Computed values

compound  space group  theory  remark  top optical phonon [cm-1]
trigonal AgLi2LaBi2  P-3m1, no. 164  optB88-vdW  without LO-TO splitting  335
tetragonal CuHg2GaTe4  I-4, no. 82  MACE-MPA-0 (machine-learned potential)  without LO-TO splitting  174
rhombohedral FeCo4Si2  R-3m, no. 166  PET-OMat-S (machine-learned potential)  without LO-TO splitting  371
orthorhombic Cu7AgIn  Imm2, no. 44  MACE-MPA-0 (machine-learned potential)  without LO-TO splitting  194
orthorhombic AlMo5  Cmmm, no. 65  SevenNet-l3i5 (machine-learned potential)  without LO-TO splitting  299
tetragonal LiMnAu4Zn2  P4/mmm, no. 123  PET-OMat-S (machine-learned potential)  not the ground state; without LO-TO splitting  332
orthorhombic ordered GaP0.25As0.25Sb0.5  Amm2, no. 38  DFT-PBEsol  without LO-TO splitting  314
orthorhombic PtPdCu3  Imm2, no. 44  EAM (force field)  without LO-TO splitting  245